Computed values

## Al2GeO4 (space group Ama2), holes
HSE06+SOC results
thermopower S with 1e+18 carriers/cm³ at 300 K: 697 μV K⁻¹
thermopower S with 1e+19 carriers/cm³ at 300 K: 499 μV K⁻¹
thermopower S with 1e+20 carriers/cm³ at 300 K: 303 μV K⁻¹
thermopower S with 1e+21 carriers/cm³ at 300 K: 122 μV K⁻¹

## rutile-type calcium dichloride, conduction-band electrons
HSE06+SOC results
thermopower S with 1e+18 carriers/cm³ at 300 K: -505 μV K⁻¹
thermopower S with 1e+19 carriers/cm³ at 300 K: -310 μV K⁻¹
thermopower S with 1e+20 carriers/cm³ at 300 K: -135 μV K⁻¹
thermopower S with 1e+21 carriers/cm³ at 300 K: -43 μV K⁻¹